GFN1-xTB (tight binding) predicts that Ti7C2N5 (C2/m) (C2/m order with 48% unlike pairs) has a total energy with respect to the C2/m configuration with 52% unlike-atom pairs of 1.954 meV/atom.